{"formula": "monoclinic zinc metasilicate", "sg": "C2/m, no. 12", "case": "+3% uniaxial deformation along [010], cell otherwise fixed", "xc": "rigid-ion Morse (force field)", "remark": "doubtful: it relaxed to a cell whose proportions differ from the given one's by over 8%", "lowest zone-center optical phonon frequency (negative if imaginary) [cm⁻¹]": 106.0}
{"formula": "tetragonal PtCu2O4", "sg": "I41/a, no. 88", "xc": "DFT-PBEsol", "formation energy [eV atom⁻¹]": -0.5}
{"formula": "Pb5ZnS5Se", "sg": "P2", "xc": "DFT (LDA)", "remark": "doubtful: it includes the strain energy of another functional's geometry", "formation energy [eV atom⁻¹]": -0.5}
{"formula": "monoclinic CuCdS2", "sg": "C2/m, no. 12", "xc": "DFT-PBEsol", "formation energy [eV atom⁻¹]": -0.3}